Calculated properties

DFT-LDA gives monoclinic VTa3O10 (Pm) ((001) biaxial strain, ε = +2.4%) a volume of 13 Å³/atom.